Simulation summary

triclinic LuMoO4Cl (P-1, no. 2), -1% biaxial strain in the (001) plane by PET-OMat-S (machine-learned potential) → V/N 16.8 Å³/atom